crystal, space group, case, method, result
CrReFeAl, Pmmm, -, DFT (r2SCAN), DOS within ~0.4 eV of E_F 0.799 states/eV per atom; Γ-point frequency of the computational cell's topmost phonon branch 443.5 cm⁻¹
HfZrTi2Ta4Ge4, Amm2, at 8 GPa, hybrid DFT (HSE06), DOS within ~0.4 eV of E_F 0.389 states/eV per atom
Ti₂NbSi₂, P4/mbm, -, SCAN, DOS within ~0.4 eV of E_F 0.484 states/eV per atom
CuAu₅Ga₂, I4/mmm, -, HSE03, DOS within ~0.4 eV of E_F 0.254 states/eV per atom
Nb₅Cr, Cmmm, -, DFT (PBEsol), DOS within ~0.4 eV of E_F 1.247 states/eV per atom; shear modulus (VRH average) 33.06 GPa; Hill-averaged Young's modulus 93.73 GPa; Γ-point frequency of the computational cell's topmost phonon branch 247.3 cm⁻¹; Poisson's ratio from the Hill-averaged bulk and shear moduli 0.417; polycrystalline P-wave velocity 5.191 km s⁻¹
Ba₂ZnCd₃Al₂Si₂, C2, -, optB88-vdW, DOS within ~0.4 eV of E_F 0.314 states/eV per atom
BaBi₅, C2/m, -, DFT (PBEsol), DOS within ~0.4 eV of E_F 0.529 states/eV per atom
TiAsSe, C2/m, -, DFT-LDA, DOS within ~0.4 eV of E_F 0.233 states/eV per atom
GdCo₂Si₂, P4/mmm, with the lattice vectors of GdIr₂Si₂, PBEsol+U, DOS within ~0.4 eV of E_F 0.750 states/eV per atom; spin polarisation in the vicinity of the Fermi level 13.72 %; largest local spin magnetic moment μ_spin 6.919 Bohr magnetons
BeCdSn₂Sb₂As₂, Fmm2, -, DFT-LDA, DOS within ~0.4 eV of E_F 0.143 states/eV per atom
NbSSe, P3m1, -, MS-B86bl, DOS within ~0.4 eV of E_F 0.698 states/eV per atom
V₉Ti₂Re, Cmmm, -, DFT (PBEsol), DOS within ~0.4 eV of E_F 1.459 states/eV per atom